a Si vacancy near the interface of HfO2/SiO2 on Si(001), 7.2 Å into the Si from interface 1, the upper (001) face of Si against SiO2, at a site bonded to 4 Si
functional: r2SCAN
remark: one site in one model; a nearby site is lower; a lower state of another sort isn't counted; the defect moves or rebonds away from this site; the same calculation in HSE06 missed its lab check
effective U for charge state 0: 0.27 eV
effective U for charge state -1: 0.36 eV

vacancy on the Ga site near the interface of SiO2 on both polar surfaces of Al0.25Ga0.75N, 3.2 Å deep in Al0.25Ga0.75N, measured from interface 1 (metal-polar (0001) face of Al0.25Ga0.75N against SiO2), 4 N neighbours
functional: TASK
remark: one site in one model; the same calculation in HSE06 missed its lab check
effective U for charge state -1: 0.56 eV

a-InGaZnO (In:Ga:Zn = 1:1:4) with one O atom replaced by N, O site originally coordinated by Ga (1.83 Å), Zn (1.98 Å) and In (2.05 Å)
functional: HSE06
remark: a learned potential made the glass; not checked against measurements, and a related check on crystals missed; a single hole may be bound too weakly; one site in one model; includes a lasting rearrangement of the glass
effective correlation energy U: -0.30 eV

interstitial O near the interface of amorphous HfO2 on amorphous Al2O3, 4.4 Å into the amorphous HfO2 from interface 2, bonded to 1 Hf + 2 O at charge +2, bonded to 3 Hf at charge -2
functional: TASK
remark: one site in one model; the same calculation in HSE06 missed its lab check
effective U for charge state +1: 0.92 eV

H interstitial near where SiO2 meets the (1-100) face of GaN, on the a-SiO2 side, 0.1 Å from interface 1, bonds: 1 O at charge +1, 1 Si at charge -1
functional: r2SCAN
remark: one site in one model; the H stays a proton, with its electrons on the stack's own atoms; its depth differs with its charge; the same calculation in HSE06 missed its lab check
effective U for charge state 0: -0.94 eV

C vacancy (V_C) near the SiO2/4H-SiC(1-100) interface, depth 0.2 Å on the 4H-SiC side of interface 2, 1O+3Si coordination
functional: HISS
remark: one site in one model; the defect moves or rebonds away from this site; includes a wider rearrangement of the stack; the same calculation in HSE06 missed its lab check
effective U for charge state +1: -0.27 eV
effective U for charge state 0: 4.07 eV
effective U for charge state -1: -0.44 eV

interstitial indium near the interface between amorphous Al2O3 and the underlying amorphous InGaZn4O7, located 1.6 Å inside the amorphous InGaZn4O7 layer from interface 2, coordinated by 5 O at charge +3 and by 4 O + 1 Zn at charge +1
functional: TASK
remark: one site in one model; includes a wider rearrangement of the stack; the defect moves or rebonds away from this site; not converged with the cell's size; its depth differs with its charge; the same calculation in HSE06 missed its lab check
effective U for charge state +2: -0.88 eV

nitrogen on the oxygen site near the interface of a-Al2O3 on a-InGaZnO4, site in the amorphous Al2O3 film, 1.4 Å off interface 2, CN = 3 (Al)
functional: TASK
remark: one site in one model; not converged with the cell's size; the same calculation in HSE06 missed its lab check
effective U for charge state +1: -0.63 eV

Si on Hf's site near the interface of monoclinic HfO2(001) on amorphous SiO2, distance from interface 1 into m-HfO2: 5.8 Å, site bonded to 7 oxygen atoms
functional: TASK
remark: one site in one model; its depth differs with its charge; the same calculation in HSE06 missed its lab check
effective U for charge state 0: 4.55 eV

V_In near the Al2O3/In0.5Ga0.5As(001) interface (As-terminated In0.5Ga0.5As), 8.4 Å toward the In0.5Ga0.5As interior from interface 2, at the lower, As-terminated (001) face of In0.5Ga0.5As against Al2O3, 4 As neighbour shell
functional: TASK
remark: one site in one model; the defect moves or rebonds away from this site; a broken-symmetry spin state; the same calculation in HSE06 missed its lab check
effective U for charge state -1: 0.52 eV

oxygen interstitial (O_i) in amorphous Ga2O3, at a site where it relaxes in charge state 0 to a peroxide ion, with O–Ga bonds of 1.97 and 1.98 Å on one O and 1.94 and 1.95 Å on the other
functional: r2SCAN
remark: a learned potential made the glass; not checked against measurements, and a related check on crystals missed; a single hole may be bound too weakly; one site in one model; includes a lasting rearrangement of the glass
effective correlation energy U: -0.28 eV

Si vacancy near the interface of a Hf0.5Zr0.5O2/SiO2 stack on Si(001), in Si, d = 7.2 Å from interface 1 (top Si(001) face/SiO2), site CN = 4 (Si)
functional: TASK
remark: one site in one model; a nearby site is lower; a lower state of another sort isn't counted; the defect moves or rebonds away from this site; the same calculation in HSE06 missed its lab check
effective U for charge state 0: 0.37 eV
effective U for charge state -1: 0.44 eV

Ga on Si's site near the interface of Si3N4 on the polar faces of Al0.25Ga0.75N, 2.8 Å into the amorphous Si3N4 from interface 2, the N face, (000-1), of Al0.25Ga0.75N against Si3N4, at a site bonded to 4 N
functional: TASK
remark: one site in one model; not converged with the cell's size; the same calculation in HSE06 missed its lab check
effective U for charge state -1: 3.73 eV
effective U for charge state -2: -0.79 eV

interstitial copper near the interface between amorphous HfO2 and the underlying amorphous In3GaZn2O8, in amorphous In3GaZn2O8, 0.5 Å from interface 2, coordinated by 4 O and 1 Zn in charge state +3 and by 2 O and 1 Zn in charge state +1
functional: HISS
remark: one site in one model; includes a wider rearrangement of the stack; not converged with the cell's size
effective U for charge state +2: 2.09 eV

near-interface V_Si at SiO2/relaxed Si0.75Ge0.25(001), distance into Si0.75Ge0.25 from interface 1: 7.9 Å, first coordination shell of 1 Ge and 3 Si
functional: HSE06
remark: one site in one model; the defect moves or rebonds away from this site; this method missed its lab check
effective U for charge state 0: 0.47 eV
effective U for charge state -1: 0.29 eV

In vacancy near the interface of In0.5Ga0.5As strained in-plane to the InP(001) lattice, in InP, 3.7 Å from interface 1, bonded to 4 P atoms
functional: HISS
remark: one site in one model; the defect moves or rebonds away from this site; not converged with the cell's size; the same calculation in HSE06 missed its lab check
effective U for charge state 0: 0.02 eV
effective U for charge state -1: -0.62 eV
effective U for charge state -2: 0.44 eV

O interstitial in amorphous In-Ga-Zn-O (In:Ga:Zn = 3:2:1), at a site where it rests at charge 0 as a peroxide ion, with O bonded to Ga at 1.89 Å, Ga at 2.06 Å, and O bonded to Ga at 2.08 Å, In at 2.15 Å, In at 2.34 Å
functional: HISS
remark: a learned potential made the glass; not checked against measurements, and a related check on crystals missed; a single hole may be bound too weakly; one site in one model
effective correlation energy U: -1.06 eV

O-vacancy defect near the Hf0.5Zr0.5O2(100) (orthorhombic)/Al2O3 (amorphous) interface, d = 5.8 Å from interface 2 into the orthorhombic Hf0.5Zr0.5O2 layer, nearest neighbours 2 Hf, 1 Zr
functional: TASK
remark: one site in one model; the same calculation in HSE06 missed its lab check
effective U for charge state +1: 0.45 eV

tungsten vacancy close to the h-BN/ML-WSe2 interface, 3.2 Å into the 2D WSe2 monolayer from interface 2, 6 Se nearest neighbours
functional: r2SCAN+rVV10
remark: one site in one model; includes a wider rearrangement of the stack; not converged with the cell's size; the same calculation in HSE06 missed its lab check
effective U for charge state +1: 0.49 eV

interstitial H near the interface of amorphous Al2O3 on monolayer MoS2, 2.4 Å into the amorphous Al2O3 from interface 1, bonded to 1 O at charge +1, bonded to 1 H at charge -1
functional: TASK
remark: one site in one model; the defect moves or rebonds away from this site; its depth differs with its charge; the same calculation in HSE06 missed its lab check
effective U for charge state 0: -3.73 eV

zinc on the aluminum site near the interface of a-Al2O3 on a-InGa3Zn2O8, site in the amorphous Al2O3 film, 0.2 Å off interface 2, CN = 4 (O)
functional: r2SCAN
remark: one site in one model; involves a charge at which the stack's own anions bond to each other; the same calculation in HSE06 missed its lab check
effective U for charge state 0: 0.29 eV

O substituting for N near the interface of SiO2 on Si3N4, site in the amorphous Si3N4 film, 0.5 Å off interface 2, CN = 3 (Si)
functional: HISS
remark: one site in one model; the same calculation in HSE06 missed its lab check
effective U for charge state 0: 0.62 eV

oxygen vacancy (V_O) in the vicinity of the β-Ga2O3(-201)/amorphous SiO2 interface, β-Ga2O3 side of interface 1, 1.7 Å deep, site bound to 3 Ga atoms
functional: HSE06
remark: one site in one model; a nearby site is lower; a lower state of another sort isn't counted; not converged with the cell's size; this method missed its lab check
effective U for charge state +1: -0.30 eV

interstitial O in amorphous In-Ga-Zn oxide (In:Ga:Zn = 2:1:3), at a site where it rests at charge 0 as a peroxide ion, with O bonded to Zn at 1.98 Å, Zn at 2.06 Å, Zn at 2.07 Å, and O bonded to Zn at 1.92 Å, In at 2.20 Å
functional: HSE06 (relaxed in HSE06)
remark: a learned potential made the glass; not checked against measurements, and a related check on crystals missed; one site in one model
effective correlation energy U: -0.74 eV